We ran OFR2 on Ba2HfO10Si2Zr [P-1] and found that its E_form is -3.23 eV per atom.
When ordered Ba0.25Sr0.75O2 [Immm] is calculated with RPA@r²SCAN, the E_form is -2.14 eV per atom.
We ran r2SCAN meta-GGA on Co4Ni5 [I4/mmm] and found that its E_form is -0.01 eV per atom.
We ran DFT (PBEsol) on Au2CdGeS2Se2 [C2] and found that its E_form is -0.25 eV per atom.